Calculated properties

compound	space group	system	method	remark	result	experiment
monoclinic BCNb2Sc2	#8	-	DFT-PBE	-	energy of formation -0.36 eV/atom	-
orthorhombic tantala	#65	(010) slab, 6.6 Å thick	DFT-PBEsol	-	electron affinity 3.86 eV	Ta2O5 (phase not stated): electron affinity 3.3 eV
monoclinic antimony oxysulfide	#12	two-dimensional crystal, 1-layer	optB88-vdW	-	mean electron mass 0.56 m_e	-
orthorhombic GeO8Si2Sn	#35	neutral missing Si atom (v_Si) (site 2 of 2), 24-atom supercell	AM05	doubtful: the moment doesn't fit the electron count, so bands are partly filled on this k-mesh	net spin moment of the cell 3.829 μB; largest spin moment on one atom 0.543 μB	-
zinc-blende GaAs	F-43m	Be substituting for Ga, 1 in 27	DFT-PBE	-	computed widest gap near the Fermi level 0.271 eV; computed gap between filled and empty levels 0.000 eV	undoped GaAs (F-43m): band gap 1.43 eV (bulk)
AsP	R3m	(11-20) surface, 5.4 Å film	DFT (LDA)	-	ionization energy 5.17 eV	-
hexagonal MoS8TaW2	#187	neutral missing S atom (v_S) (site 3 of 4), 36-atom supercell	GFN1-xTB (tight binding)	-	density of states within about 0.4 eV of the Fermi level 0.236 states/eV per atom	-
monoclinic AlAsGaSb	#8	-	DFT-PBE	-	shortest distance between two atoms 2.495 Å	-
TaHf5CN5	P3m1	neutral C interstitial, 36-atom cell	DFT-PBEsol	-	density of states within about 0.4 eV of the Fermi level 0.264 states/eV per atom	-
monoclinic antimony sulfide	#12	two-dimensional crystal, 2-layer stack	PBE+D3(BJ)	-	electron affinity 4.79 eV	-
W3MoS6Se2	P3m1	neutral Mo-on-W antisite (site 1 of 3), 36-atom cell, from the pure elements	PBE+D3(BJ)	doubtful	defect formation energy -0.20 eV	-
tetragonal AsSiTa	#129	Si-site Ga (Ga_Si), sublattice concentration 1/8	DFT-PBEsol	-	density of states within about 0.4 eV of the Fermi level 0.241 states/eV per atom	-